Relaxed structures from a DFT study of these cases:
- an N vacancy with added H near the interface of SiO2 on GaN(1-100)
- an N vacancy near the interface of SiO2 on GaN(1-100)

They can include metastable forms and reference structures, such as a clean host or a free molecule. Learned potentials proposed many of the starting structures, and made any amorphous part.

A periodic cell (Ga80H5N79O70Si35, charge +2), relaxed in r2SCAN:
269
Lattice="12.7344 0 0 0 10.3688 0 -0.7418 0.9081 25.2844" pbc="T T T"
N 10.842 4.706 0.537
Ga 10.868 2.729 0.621
Ga 1.369 2.792 0.649
N 4.544 4.833 0.602
Ga 10.905 7.934 0.645
Ga 1.366 8.039 0.608
N 10.823 9.888 0.633
N 1.435 10.024 0.581
N 7.68 4.621 0.723
N 1.353 4.747 0.658
Ga 7.712 8.012 0.678
Ga 4.564 2.878 0.772
Ga 4.519 8.051 0.76
N 4.593 10.008 0.801
Ga 7.701 2.7 0.932
N 7.67 9.974 0.892
Ga 12.494 0.239 1.474
Ga 12.459 5.432 1.497
N 12.488 2.188 1.566
Ga 6.125 5.431 1.642
Ga 9.287 5.376 1.596
Ga 2.938 5.479 1.562
N 9.311 7.32 1.627
N 12.521 7.383 1.588
Ga 9.313 0.211 1.708
Ga 2.959 0.284 1.662
N 2.949 2.235 1.655
N 9.365 2.154 1.734
N 2.9 7.42 1.655
N 6.126 7.372 1.661
Ga 6.117 0.267 1.81
N 6.078 2.206 1.815
Ga 12.485 2.835 3.399
N 2.943 4.821 3.414
N 12.48 4.796 3.366
Ga 12.501 8.025 3.411
N 12.498 9.987 3.363
Ga 9.335 2.833 3.516
Ga 2.938 2.867 3.469
N 6.118 4.813 3.488
N 9.307 4.784 3.451
Ga 2.919 8.038 3.473
Ga 6.128 8.014 3.49
Ga 9.316 7.99 3.452
N 9.319 9.943 3.519
N 2.94 9.995 3.479
Ga 6.117 2.865 3.581
N 6.12 9.961 3.591
Ga 1.327 0.269 4.338
Ga 1.332 5.449 4.318
Ga 10.915 5.44 4.336
Ga 7.735 0.247 4.429
Ga 10.932 0.245 4.354
Ga 4.514 0.268 4.424
N 1.333 2.223 4.364
N 4.506 2.22 4.44
N 7.737 2.204 4.443
N 10.933 2.199 4.402
Ga 7.725 5.443 4.384
Ga 4.513 5.461 4.376
N 1.332 7.399 4.391
N 4.517 7.405 4.404
N 7.726 7.386 4.412
N 10.923 7.388 4.375
Ga 1.34 2.868 6.186
Ga 4.527 2.873 6.242
Ga 7.73 2.863 6.249
Ga 10.911 2.861 6.211
N 1.343 4.821 6.181
N 4.527 4.825 6.228
N 7.723 4.815 6.236
N 10.906 4.814 6.197
Ga 1.349 8.05 6.21
Ga 4.528 8.049 6.228
Ga 7.723 8.042 6.236
Ga 10.915 8.041 6.198
N 1.343 10.005 6.194
N 10.915 9.994 6.21
N 4.528 9.998 6.252
N 7.725 9.991 6.265
Ga 2.932 0.283 7.11
Ga 6.122 0.275 7.14
Ga 9.325 0.274 7.121
Ga 12.498 0.276 7.108
N 2.926 2.234 7.129
N 12.493 2.228 7.136
Ga 2.925 5.472 7.113
Ga 6.124 5.467 7.127
Ga 9.324 5.462 7.119
Ga 12.495 5.466 7.1
N 9.329 7.411 7.148
N 6.131 2.231 7.16
N 9.324 2.229 7.171
N 2.936 7.421 7.159
N 6.12 7.416 7.171
N 12.499 7.414 7.155
Ga -0.248 2.89 8.937
Ga 2.95 2.895 8.931
Ga 6.133 2.886 8.97
Ga 9.305 2.886 8.986
N -0.241 4.838 8.963
N 2.925 4.845 8.97
N 6.125 4.84 8.986
N 9.323 4.836 8.988
Ga -0.221 8.059 8.977
Ga 2.948 8.072 8.988
Ga 6.107 8.068 8.995
Ga 9.338 8.063 8.967
N -0.236 10.018 8.966
N 2.953 10.021 8.951
N 6.122 10.015 8.984
N 9.306 10.018 8.977
N 1.347 2.25 9.833
Ga 1.385 10.662 9.822
Ga 10.894 10.664 9.825
N 4.541 2.242 9.865
N 10.904 2.249 9.914
Ga 1.337 5.523 9.87
Ga 4.519 5.499 9.869
Ga 7.718 5.47 9.863
Ga 10.926 5.491 9.863
N 7.742 7.418 9.88
N 10.912 7.431 9.93
N 1.383 7.456 9.941
Ga 4.527 10.651 9.887
Ga 7.704 10.682 9.863
N 7.714 2.269 9.955
N 4.513 7.446 9.972
Ga 1.402 2.96 11.591
Ga 7.734 8.12 11.642
Ga 4.538 2.911 11.655
Ga 10.882 2.906 11.72
N 1.31 4.919 11.721
N 4.52 4.867 11.69
N 1.397 10.036 11.687
N 4.504 10.02 11.716
N 10.904 10.047 11.719
N 7.702 10.05 11.695
Ga 7.676 2.893 11.799
N 10.901 4.843 11.763
N 7.747 4.854 11.774
Ga 1.096 8.09 11.81
Ga 4.478 8.081 11.829
Ga 11.212 8.082 11.775
Ga -0.204 10.757 12.272
N 2.938 2.291 12.508
Ga 9.332 5.624 12.455
N -0.184 2.247 12.553
N 9.311 2.234 12.649
Ga 6.093 5.461 12.649
N 6.204 7.408 12.598
Ga 9.292 10.674 12.58
N 6.079 2.213 12.741
Ga 2.938 5.511 12.661
N 9.397 7.523 12.719
Ga 6.084 10.614 12.666
Ga 2.949 10.671 12.701
Ga -0.232 5.248 12.816
N 3.027 7.429 13.103
H 9.338 2.498 13.635
O 11.951 6.725 13.796
Si 2.877 2.923 14.147
O 2.769 4.506 14.146
O 6.045 4.494 14.189
Si 6.243 8.021 14.243
O 6.04 9.605 14.196
O 9.232 9.871 14.215
H 2.817 10.323 14.171
Si 0.025 2.639 14.251
O -0.323 4.192 14.335
Si 9.073 8.297 14.26
Si 5.764 2.928 14.351
O 1.519 2.264 14.751
O 4.267 2.465 14.814
O 5.102 7.101 14.928
Si 3.511 7.517 14.869
O 7.722 7.674 14.871
O 11.73 1.641 15.025
Si 11.305 6.507 15.229
O 10.083 5.439 15.269
O 10.309 7.944 15.403
O 6.66 2.261 15.487
O 3.619 8.946 15.669
O 2.654 6.53 15.843
H 10.659 8.736 15.849
O -0.464 6.671 16.444
O 8.162 4.077 16.47
Si 11.471 1.955 16.607
Si 9.66 4.58 16.632
O 10.589 3.288 16.686
Si 7.377 2.704 16.856
O 8.278 1.401 17.107
O 10.743 0.711 17.329
O 0.156 2.3 17.256
Si 3.87 9.124 17.281
Si 2.778 6.361 17.48
O 0.403 8.929 17.559
O 2.729 10.205 17.688
Si 0.035 7.367 17.832
O 9.895 5.534 17.878
O 3.668 7.637 17.921
O 3.428 4.984 18.013
O 5.264 9.604 17.967
Si 9.348 0.896 18.18
O 6.533 3.057 18.168
O 1.314 6.459 18.181
Si 1.405 9.808 18.522
Si 0.51 2.294 18.843
O 11.529 7.339 18.843
O 8.951 9.847 18.773
O 1.753 3.243 19.059
O 0.77 0.743 19.198
Si 10.214 6.453 19.172
O 9.499 2.084 19.269
O 4.284 2.82 19.334
Si 3.159 3.962 19.264
O 8.908 7.354 19.419
Si 5.852 2.539 19.547
Si 5.6 9.828 19.572
O 6.125 0.973 19.739
O 11.995 2.845 19.692
O 1.826 8.779 19.665
Si 8.482 8.823 19.94
O 6.861 8.908 20.067
Si 10.671 2.24 20.396
O 10.606 5.556 20.434
O 4.239 9.64 20.455
O 3.123 4.713 20.684
Si 2.932 8.728 20.841
O 6.444 3.263 20.868
O 3.512 7.252 20.938
O 10.997 11.112 20.852
O 5.54 5.679 21.181
O 8.244 5.099 21.333
O 9.349 9.121 21.283
O 10.153 3.24 21.544
Si 3.946 5.831 21.491
Si 6.716 4.657 21.64
Si 9.816 4.822 21.633
O 12.017 8.875 21.832
Si 10.71 9.849 21.819
O 2.038 9.09 22.121
Si 0.569 9.226 22.801
O 10.364 5.438 23.036
O 3.523 5.735 23.063
O 0.307 10.82 23.09
O 6.622 4.658 23.255
O 10.529 10.473 23.287
O 2.608 0.883 23.816
O 8.193 11.029 23.807
O 5.408 11.066 23.867
O 8.261 6.577 23.955
O 5.614 6.847 24.129
Si 1.069 1.266 24.233
Si 9.85 6.403 24.234
O 0.551 8.382 24.171
Si 9.716 1.048 24.279
O 0.743 2.828 24.337
Si 6.87 5.869 24.285
Si 4.02 6.607 24.33
O 10.039 2.617 24.381
O 10.427 7.879 24.38
Si 6.841 1.155 24.531
Si 4.008 1.299 24.475
O 4.056 2.894 24.517
O 3.433 8.079 24.48
H 7.054 8.724 24.456
O 6.952 2.724 24.665
H 0.625 6.015 24.983

A periodic cell (Ga80H5N79O70Si35, charge +1, net moment 1 μB), relaxed in r2SCAN:
269
Lattice="12.7344 0 0 0 10.3688 0 -0.7418 0.9081 25.2844" pbc="T T T"
N 10.847 4.713 0.527
Ga 10.87 2.737 0.622
Ga 1.371 2.798 0.647
N 4.547 4.838 0.597
Ga 10.905 7.941 0.643
Ga 1.367 8.045 0.607
N 10.822 9.896 0.636
N 1.436 10.032 0.576
N 7.684 4.625 0.72
N 1.355 4.753 0.653
Ga 7.714 8.016 0.673
Ga 4.566 2.885 0.768
Ga 4.521 8.056 0.755
N 4.595 10.013 0.794
Ga 7.703 2.704 0.929
N 7.671 9.979 0.886
Ga 12.495 0.245 1.474
Ga 12.461 5.437 1.494
N 2.951 2.241 1.648
N 12.49 2.194 1.562
Ga 6.128 5.436 1.64
Ga 9.291 5.38 1.591
Ga 2.94 5.484 1.559
N 9.311 7.325 1.621
N 2.903 7.425 1.649
N 12.522 7.388 1.582
Ga 9.313 0.217 1.708
Ga 2.961 0.29 1.657
N 9.365 2.16 1.73
N 6.127 7.377 1.653
Ga 6.118 0.272 1.805
N 6.079 2.211 1.809
Ga 12.485 2.838 3.397
N 2.942 4.824 3.406
N 9.307 4.788 3.444
N 12.479 4.8 3.358
Ga 9.314 7.992 3.448
Ga 12.501 8.028 3.407
N 12.497 9.989 3.355
Ga 9.334 2.837 3.515
Ga 2.938 2.869 3.466
N 6.117 4.815 3.481
Ga 2.919 8.04 3.469
Ga 6.126 8.016 3.486
N 9.316 9.946 3.512
N 2.939 9.997 3.468
Ga 6.115 2.867 3.579
N 6.117 9.963 3.582
Ga 10.93 0.247 4.349
Ga 1.327 0.27 4.334
Ga 1.331 5.45 4.316
Ga 10.915 5.441 4.334
Ga 7.732 0.249 4.425
Ga 4.511 0.269 4.42
N 1.333 2.224 4.355
N 4.504 2.221 4.432
N 7.735 2.206 4.434
N 10.932 2.201 4.393
Ga 7.724 5.444 4.382
Ga 4.512 5.462 4.374
N 1.332 7.4 4.38
N 4.515 7.405 4.397
N 7.723 7.387 4.401
N 10.922 7.389 4.363
Ga 1.338 2.864 6.184
Ga 4.522 2.87 6.24
Ga 7.726 2.86 6.247
Ga 10.908 2.859 6.208
N 1.341 4.818 6.171
N 4.524 4.822 6.219
N 7.72 4.814 6.227
N 10.902 4.813 6.188
Ga 1.346 8.048 6.204
Ga 4.522 8.047 6.228
Ga 7.715 8.041 6.229
Ga 10.911 8.041 6.191
N 1.34 10.002 6.179
N 4.519 9.995 6.24
N 10.911 9.993 6.194
N 7.719 9.99 6.252
Ga 2.923 0.276 7.113
Ga 6.114 0.269 7.132
Ga 9.322 0.272 7.116
Ga 12.495 0.272 7.102
N 2.923 2.229 7.121
N 6.126 2.227 7.149
N 12.491 2.225 7.122
Ga 2.922 5.466 7.113
Ga 6.12 5.462 7.125
Ga 9.321 5.458 7.119
Ga 12.492 5.46 7.098
N 9.322 7.407 7.127
N 12.496 7.408 7.135
N 9.321 2.228 7.159
N 2.929 7.415 7.152
N 6.114 7.411 7.16
Ga -0.251 2.878 8.934
Ga 2.94 2.879 8.934
Ga 9.321 8.068 8.945
N -0.244 10.006 8.937
N 2.934 10.012 8.94
Ga 6.126 2.875 8.969
Ga 9.303 2.878 8.985
N -0.244 4.83 8.952
N 2.924 4.832 8.958
N 6.121 4.83 8.976
N 9.319 4.83 8.979
Ga -0.226 8.056 8.958
Ga 2.936 8.069 8.991
Ga 6.099 8.059 8.993
N 6.109 10.006 8.963
N 9.306 10.018 8.955
N 1.34 2.234 9.817
Ga 1.35 10.645 9.848
Ga 7.697 10.668 9.843
Ga 10.91 10.668 9.836
N 4.536 2.227 9.857
N 7.708 2.259 9.939
N 10.901 2.253 9.894
Ga 1.336 5.496 9.871
Ga 4.514 5.483 9.869
Ga 7.714 5.461 9.862
Ga 10.924 5.47 9.868
N 1.363 7.432 9.932
N 7.735 7.409 9.865
N 10.902 7.414 9.884
Ga 4.512 10.633 9.879
N 4.504 7.43 9.962
Ga 1.366 2.871 11.605
Ga 7.737 8.106 11.643
Ga 10.911 2.836 11.729
Ga 4.528 2.883 11.656
N 4.522 4.842 11.683
N 1.329 4.868 11.703
Ga 11.08 8.136 11.681
N 1.376 10.016 11.653
N 4.5 9.999 11.699
N 7.677 10.033 11.656
N 10.888 10.056 11.661
Ga 7.678 2.873 11.793
N 7.748 4.837 11.764
N 10.903 4.821 11.767
Ga 1.125 8.107 11.786
Ga 4.484 8.064 11.829
N 2.933 2.253 12.503
Ga 9.33 5.613 12.455
Ga 9.285 10.644 12.54
N -0.195 2.178 12.568
N 9.305 2.211 12.624
Ga 6.094 5.439 12.646
N 6.204 7.384 12.587
N 6.078 2.191 12.735
Ga 2.94 5.476 12.664
N 9.394 7.513 12.694
Ga -0.218 10.535 12.677
Ga 2.917 10.626 12.673
Ga 6.082 10.589 12.653
Ga -0.213 5.142 12.785
N 3.037 7.4 13.1
H -0.377 7.516 13.521
H 9.337 2.449 13.617
O 12.128 6.646 13.939
Si 2.87 2.879 14.145
O 2.785 4.468 14.147
H 2.828 10.279 14.146
Si 0.016 2.609 14.249
O 6.041 4.466 14.184
Si 6.261 8 14.236
O 6.009 9.577 14.178
O 9.098 9.883 14.161
Si 5.762 2.899 14.348
O -0.27 4.176 14.324
Si 9.121 8.305 14.304
O 1.514 2.226 14.755
O 4.268 2.427 14.809
O 7.733 7.649 14.847
O 5.109 7.085 14.924
Si 3.522 7.509 14.865
O 11.666 1.746 15.098
O 10.171 5.383 15.256
Si 11.212 6.628 15.34
O 10.345 7.968 15.297
O 6.662 2.247 15.493
O 3.633 8.937 15.673
O 2.638 6.539 15.837
O 8.23 4.043 16.412
O 12.241 6.662 16.516
Si 9.704 4.6 16.642
Si 11.509 2.012 16.689
Si 7.416 2.702 16.836
O 10.674 3.367 16.895
O 8.314 1.405 17.118
O 0.236 2.289 17.288
Si 3.876 9.117 17.282
O 10.797 0.786 17.452
Si 2.749 6.376 17.474
O 0.403 8.958 17.608
O 2.743 10.205 17.697
O 9.816 5.653 17.833
Si 0.01 7.404 17.865
O 3.67 7.63 17.921
O 3.392 4.987 17.988
O 5.267 9.594 17.98
O 6.58 3.093 18.15
Si 9.366 0.914 18.218
O 1.304 6.498 18.203
Si 1.425 9.818 18.547
O 8.951 9.866 18.807
Si 0.539 2.292 18.881
O 11.52 7.37 18.901
O 1.76 3.258 19.148
Si 10.192 6.486 19.169
O 0.827 0.752 19.263
O 9.454 2.087 19.341
O 4.311 2.863 19.306
Si 3.168 3.988 19.26
Si 5.877 2.572 19.515
O 8.891 7.371 19.492
Si 5.604 9.857 19.575
O 6.136 1.003 19.703
O 11.992 2.833 19.693
O 1.861 8.783 19.683
Si 8.476 8.853 19.973
O 6.855 8.945 20.104
Si 10.672 2.242 20.412
O 10.59 5.52 20.384
O 4.247 9.702 20.474
O 3.162 4.767 20.667
O 11.015 0.749 20.87
O 6.452 3.28 20.856
Si 2.958 8.765 20.859
O 3.581 7.308 20.979
O 5.579 5.707 21.183
O 9.339 9.15 21.322
O 8.262 5.091 21.355
Si 3.987 5.866 21.49
O 10.19 3.244 21.578
Si 6.733 4.662 21.641
Si 9.839 4.823 21.624
O 12.019 8.877 21.843
Si 10.716 9.858 21.832
O 2.048 9.106 22.134
Si 0.575 9.233 22.801
O 10.392 5.471 23.015
O 3.547 5.739 23.058
O 0.312 10.827 23.089
O 6.615 4.658 23.256
O 10.546 10.481 23.305
O 2.611 0.896 23.811
O 8.199 11.036 23.803
O 8.268 6.57 23.946
O 5.412 11.073 23.861
O 5.625 6.858 24.133
Si 1.071 1.275 24.23
Si 9.859 6.412 24.222
O 0.556 8.387 24.171
Si 9.72 1.057 24.282
O 0.744 2.837 24.332
Si 6.875 5.87 24.282
Si 4.029 6.613 24.327
O 10.038 2.626 24.384
O 10.423 7.891 24.377
Si 6.846 1.159 24.527
Si 4.013 1.306 24.47
O 4.064 2.901 24.512
O 3.439 8.085 24.475
H 7.064 8.733 24.451
O 6.957 2.728 24.663
H 0.627 6.021 24.977

A periodic cell (Ga80H5N79O70Si35, charge +1, net moment 1 μB), relaxed in r2SCAN:
269
Lattice="12.7344 0 0 0 10.3688 0 -0.7418 0.9081 25.2844" pbc="T T T"
N 10.847 4.716 0.514
Ga 10.865 2.741 0.625
N 4.543 4.839 0.601
Ga 1.362 8.045 0.606
N 10.816 9.901 0.646
N 1.429 10.032 0.581
Ga 1.366 2.798 0.655
N 7.68 4.625 0.72
N 1.352 4.753 0.658
Ga 10.899 7.946 0.65
Ga 7.708 8.017 0.679
Ga 4.561 2.885 0.775
Ga 4.516 8.057 0.763
N 4.59 10.014 0.802
Ga 7.697 2.705 0.935
N 7.665 9.98 0.893
Ga 12.489 0.246 1.481
Ga 12.456 5.437 1.495
N 12.484 2.195 1.568
Ga 6.125 5.435 1.644
Ga 9.29 5.38 1.588
Ga 2.936 5.484 1.565
N 9.306 7.324 1.626
N 12.517 7.389 1.585
Ga 9.306 0.219 1.716
Ga 2.955 0.288 1.665
N 2.946 2.24 1.656
N 9.36 2.162 1.735
N 2.896 7.424 1.653
N 6.123 7.376 1.659
Ga 6.113 0.272 1.813
N 6.074 2.211 1.816
Ga 12.478 2.837 3.404
N 2.937 4.822 3.413
N 9.301 4.786 3.444
N 12.472 4.798 3.361
Ga 12.494 8.026 3.412
N 12.49 9.987 3.362
Ga 9.328 2.835 3.521
Ga 2.932 2.867 3.473
N 6.112 4.813 3.485
Ga 2.912 8.038 3.475
Ga 6.121 8.014 3.493
Ga 9.306 7.99 3.454
N 9.309 9.944 3.519
N 2.932 9.995 3.476
Ga 6.109 2.865 3.586
N 6.112 9.961 3.59
Ga 1.319 0.267 4.342
Ga 1.324 5.447 4.321
Ga 10.907 5.438 4.339
Ga 7.726 0.245 4.435
Ga 10.923 0.243 4.357
Ga 4.505 0.265 4.428
N 1.326 2.221 4.362
N 4.498 2.218 4.439
N 7.729 2.203 4.442
N 10.925 2.198 4.399
Ga 7.718 5.441 4.388
Ga 4.507 5.459 4.38
N 1.325 7.397 4.386
N 4.51 7.402 4.401
N 7.717 7.384 4.41
N 10.914 7.386 4.368
Ga 1.329 2.86 6.191
Ga 4.515 2.865 6.248
Ga 10.899 2.853 6.215
N 1.333 4.814 6.178
N 4.52 4.816 6.225
N 7.711 4.808 6.235
N 10.892 4.807 6.194
Ga 1.337 8.043 6.211
Ga 4.517 8.042 6.232
Ga 7.708 8.035 6.24
Ga 10.899 8.035 6.197
N 1.33 9.998 6.187
N 4.513 9.991 6.247
N 10.902 9.987 6.202
Ga 7.72 2.855 6.256
N 7.713 9.984 6.262
Ga 2.915 0.27 7.12
Ga 6.108 0.262 7.142
Ga 9.316 0.263 7.131
Ga 12.484 0.265 7.112
N 2.914 2.223 7.128
N 12.482 2.219 7.13
Ga 2.917 5.462 7.116
Ga 6.113 5.457 7.138
Ga 9.311 5.453 7.128
Ga 12.482 5.455 7.104
N 9.314 7.401 7.14
N 12.483 7.402 7.137
N 6.119 2.221 7.158
N 9.313 2.219 7.168
N 2.926 7.41 7.152
N 6.106 7.405 7.17
Ga 2.931 2.871 8.94
Ga 12.47 2.871 8.941
N -0.256 9.999 8.948
N 2.924 10.01 8.949
Ga 6.12 2.868 8.977
Ga 9.295 2.865 8.994
N -0.257 4.823 8.96
N 2.92 4.823 8.962
N 6.112 4.823 8.994
N 9.306 4.816 8.987
Ga -0.25 8.046 8.961
Ga 6.092 8.049 9.007
Ga 2.932 8.065 8.991
Ga 9.315 8.056 8.967
N 6.103 9.996 8.971
N 9.3 10.009 8.971
N 1.328 2.233 9.829
N 4.527 2.217 9.862
N 7.699 2.25 9.949
N 10.893 2.236 9.908
Ga 1.333 5.501 9.858
Ga 4.503 5.475 9.884
Ga 7.708 5.454 9.88
Ga 10.905 5.469 9.868
N 1.358 7.43 9.901
N 7.724 7.4 9.88
N 10.887 7.406 9.908
Ga 1.338 10.641 9.856
Ga 4.506 10.622 9.884
Ga 10.902 10.643 9.865
Ga 7.69 10.657 9.857
N 4.494 7.42 9.975
Ga 1.353 2.901 11.601
Ga 10.883 2.843 11.73
Ga 4.525 2.869 11.658
N 4.506 4.825 11.709
N 1.321 4.888 11.704
Ga 0.996 8.104 11.738
Ga 7.739 8.095 11.662
N 1.352 10.015 11.666
N 4.494 9.984 11.701
N 7.67 10.025 11.67
N 10.889 10.037 11.697
Ga 7.672 2.865 11.801
N 7.745 4.829 11.785
N 10.883 4.804 11.778
Ga 4.475 8.046 11.847
Ga 11.126 8.089 11.764
N 2.917 2.241 12.497
Ga 9.325 5.618 12.498
N -0.212 2.237 12.587
N 9.295 2.199 12.635
N 6.198 7.377 12.605
Ga 9.28 10.627 12.559
N 6.068 2.181 12.742
Ga -0.243 5.329 12.698
Ga 6.092 5.437 12.656
Ga 2.933 5.475 12.683
N 9.375 7.518 12.709
Ga -0.232 10.546 12.694
Ga 2.906 10.591 12.665
Ga 6.074 10.574 12.66
N 3.077 7.365 13.139
H 9.325 2.442 13.627
O 11.999 6.7 13.78
Si 2.864 2.815 14.136
H 2.855 10.286 14.149
Si 0.051 2.559 14.249
O 2.631 4.411 14.166
O 6.008 4.463 14.195
O 5.994 9.573 14.189
O 9.099 9.881 14.187
Si 5.763 2.892 14.349
Si 6.259 7.996 14.255
Si 9.119 8.3 14.332
O 0.073 4.239 14.369
H 1.016 4.513 14.594
O 1.521 2.137 14.775
O 4.261 2.439 14.815
Si 3.54 7.487 14.877
O 7.725 7.651 14.867
O 5.13 7.082 14.975
O 11.581 1.948 15.112
O 10.21 5.336 15.186
Si 11.245 6.632 15.194
O 10.306 7.927 15.344
O 6.645 2.232 15.501
O 3.614 8.92 15.677
O 2.661 6.495 15.837
O 8.232 4.039 16.333
O -0.464 6.622 16.4
Si 9.678 4.66 16.598
Si 11.486 2.128 16.731
Si 7.426 2.716 16.819
O 10.661 3.469 17.006
O 8.333 1.429 17.11
O 0.24 2.378 17.275
Si 3.866 9.11 17.281
O 10.814 0.859 17.453
Si 2.741 6.365 17.479
O 0.418 8.927 17.539
O 2.737 10.204 17.692
O 9.701 5.749 17.756
Si -0.008 7.375 17.76
O 3.651 7.626 17.927
O 3.376 4.976 17.999
O 5.261 9.588 17.971
O 6.611 3.122 18.143
Si 9.376 0.945 18.221
O 1.276 6.475 18.164
Si 1.403 9.794 18.508
O 11.497 7.366 18.793
O 8.968 9.893 18.802
Si 0.54 2.29 18.874
Si 10.158 6.518 19.104
O 0.765 0.728 19.189
O 1.792 3.2 19.177
O 4.342 2.889 19.311
Si 3.174 3.982 19.277
O 9.452 2.105 19.356
Si 5.905 2.591 19.506
O 8.887 7.411 19.502
Si 5.596 9.872 19.562
O 6.137 1.016 19.674
O 12.002 2.841 19.692
O 1.84 8.784 19.666
Si 8.476 8.891 19.973
O 6.854 8.975 20.099
O 10.565 5.529 20.304
Si 10.676 2.27 20.42
O 4.234 9.71 20.454
O 3.145 4.772 20.676
O 6.485 3.287 20.85
Si 2.944 8.771 20.839
O 11.02 0.783 20.895
O 3.572 7.315 20.97
O 5.566 5.702 21.182
O 8.257 5.133 21.341
O 9.329 9.195 21.326
Si 3.976 5.874 21.491
O 10.198 3.291 21.569
Si 6.738 4.676 21.635
Si 9.839 4.87 21.584
O 12.01 8.892 21.841
Si 10.714 9.883 21.841
O 2.039 9.115 22.119
Si 0.57 9.241 22.797
O 10.397 5.53 22.968
O 3.536 5.751 23.059
O 0.31 10.835 23.089
O 6.625 4.66 23.25
O 10.547 10.489 23.321
O 2.606 0.894 23.819
O 8.194 11.04 23.812
O 8.264 6.575 23.948
O 5.407 11.073 23.868
O 5.62 6.853 24.132
Si 1.067 1.276 24.236
Si 9.858 6.427 24.209
O 0.555 8.395 24.166
Si 9.714 1.062 24.292
O 0.742 2.838 24.339
Si 6.874 5.87 24.282
Si 4.025 6.617 24.331
O 10.032 2.632 24.387
O 10.416 7.906 24.38
Si 6.84 1.161 24.534
Si 4.007 1.306 24.478
O 4.056 2.901 24.519
O 3.439 8.089 24.48
H 7.054 8.734 24.456
O 6.945 2.73 24.668
H 0.626 6.018 24.981
